DFT results

With r2SCAN, we obtain for trigonal Co6PtGe4 (P3m1) (biaxially strained by +1.5% in the (0001) plane) a DOS near E_F (about ±0.4 eV) of 0.700 states/eV per atom, a spin polarisation of the electronic states near the Fermi level of -41.08 % and a largest local magnetic moment (spin contribution) of 1.941 μ_B. With PBEsol, we obtain for tetragonal Mg3WAu12 (P4/mmm) a DOS near E_F (about ±0.4 eV) of 0.584 states/eV per atom.